Computed values

According to r²SCAN+rVV10, SiBr<sub>4</sub> on O-precovered Ru(0001) (quarter monolayer, hcp hollows, 2×2 periodicity) (molecular adsorbate, areal density 0.99 nm⁻²) (remark: at best metastable, as a reacted form is lower in r2SCAN+rVV10) has a shortest Br-Ru bond length between adsorbate and surface of 2.78 Å, a shortest Si-O bond length between adsorbate and surface of 1.67 Å and a largest change in Br-Si bond length on adsorption of 0.239 Å.